DFT results

crystal, symmetry, case, measured, functional, result
Ge3C5, No. 215, -, -, LAK, electron band mass 0.31 m_0
Ge2As2Te5, P-3m1, -1.6% biaxial strain in the (0001) plane, -, HSE06@PBE, calculated lowest direct bandgap 0.577 eV
niobium oxide Nb2O5, No. 10, -, "Nb2O5 (orthorhombic, Pbam): band gap = 3.5 eV", HSE06@PBE, calculated lowest direct bandgap 4.276 eV
InGa2B3N6, No. 156, -, -, HSE06@PBE, calculated lowest direct bandgap 1.685 eV
Al6N5Sb, No. 8, -, -, MACE-MPA-0 (machine-learned potential), heat of formation -1.03 eV atom⁻¹
Sc2BiAlO6, R3, -, -, LDA, density ρ 6.273 g/cm3; nearest-neighbor distance averaged over all atoms 1.986 angstrom; lattice parameter a 5.344 angstrom; c-axis lattice parameter 13.54 angstrom; average distance from the Bi site to its 6 nearest neighbors 2.377 angstrom
Pb3Ti3WO12, R3, -, -, GGA-PBEsol, atomic volume 17.6 Å³ per atom
intermetallic Fe2Co2PtNi, No. 38, "(010)-plane biaxial strain: +2.4%, cell clamped out of plane", -, PET-OMat-S (machine-learned potential), "elastic strain energy 15.64 meV atom⁻¹; average in-plane normal stress (+ tensile, − compressive) 8.306 GPa"